Computed values

We ran GGA-PBEsol on MoGa12 (space group Im-3) and found that its density is 7.167 g/cm³, its mean distance to the nearest neighbour is 2.747 Å, its lattice constant a is 7.560 Å and its mean distance from the Mo site to its 12 nearest neighbours is 2.747 Å.

We ran GGA-PBEsol on monoclinic HfZr2CrN4 (space group C2, #5) and found that its density is 8.832 g/cm³, its mean distance to the nearest neighbour is 2.180 Å, its lattice constant a is 6.303 Å, its lattice constant b is 12.48 Å, its lattice constant c is 5.478 Å and its β of the conventional cell is 125.1 °.

When ZnSbSe2I (space group C2/m) is calculated with HSE, the density is 5.779 g/cm³, the mean distance to the nearest neighbour is 2.634 Å, the lattice constant a is 13.34 Å, the lattice constant b is 4.002 Å, the lattice constant c is 10.16 Å and the β of the conventional cell is 91.09 °.

We ran r²SCAN on trigonal Mg2Y3Tl (space group P-3m1, #164) and found that its density is 5.301 g/cm³, its mean distance to the nearest neighbour is 3.203 Å, its lattice constant a is 5.351 Å, its lattice constant c is 6.564 Å and its mean distance from the Tl site to its 8 nearest neighbours is 3.273 Å.

When tetragonal FeAs (space group I4_1md, #109) is calculated with r²SCAN, the density is 7.334 g/cm³, the mean distance to the nearest neighbour is 2.478 Å, the lattice constant a is 3.249 Å, the lattice constant c is 11.22 Å and the mean distance from the Fe site to its 6 nearest neighbours is 2.479 Å. Experiment gives FeAs (orthorhombic, Pnma) a density of 7.85 g/cm³.

When monoclinic C13H9BrN2O2Se (space group P2_1/c, #14) is calculated with r2SCAN+D3(BJ), the density is 2.098 g/cm³, the mean distance to the nearest neighbour is 1.232 Å, the lattice constant a is 4.160 Å, the lattice constant b is 28.69 Å, the lattice constant c is 10.26 Å and the β of the conventional cell is 96.47 °.

We ran HSE06+D3 on trigonal Bi2Te2ICl (space group P3m1, #156) and found that its density is 6.362 g/cm³, its mean distance to the nearest neighbour is 3.038 Å, its lattice constant a is 4.307 Å, its lattice constant c is 27.15 Å and its mean distance from the Te site to its 3 nearest neighbours is 3.017 Å.

When orthorhombic AuC4P3 (space group Ima2, #46) is calculated with r2SCAN+D3(BJ), the density is 3.714 g/cm³, the mean distance to the nearest neighbour is 1.585 Å, the lattice constant a is 8.048 Å, the lattice constant b is 10.99 Å, the lattice constant c is 6.833 Å and the mean distance from the Au site to its 5 nearest neighbours is 2.535 Å.

We ran GGA-PBEsol on NaCl-type YAs and found that its density is 5.723 g/cm³, its mean distance to the nearest neighbour is 2.875 Å, its lattice constant a is 5.750 Å and its mean distance from the Y site to its 6 nearest neighbours is 2.875 Å. As measured, it has a density of 5.59 g/cm³ (298 K) and a = 5.786 Å (NaCl type).

When CGa4Cl6O (space group R3m) is calculated with r2SCAN+rVV10, the density is 2.901 g/cm³, the mean distance to the nearest neighbour is 1.990 Å, the lattice constant a is 12.16 Å, the lattice constant c is 6.971 Å and the mean distance from the Ga site to its first shell of neighbours is 2.240 Å.

When KTaO3 (space group Pnma) (at 3 GPa) is calculated with HSE, the density is 6.061 g/cm³, the mean distance to the nearest neighbour is 2.050 Å and the mean distance from the K site to its 4 nearest neighbours is 2.504 Å. Experiment gives KTaO3 (cubic perovskite, Pm-3m) at ambient pressure a density of 7.012 g/cm³.

When FeIn2SnO6 (space group R-3) (spins alternating (10-10) planes) is calculated with GGA-PBEsol, the density is 6.712 g/cm³ and the mean distance to the nearest neighbour is 2.083 Å.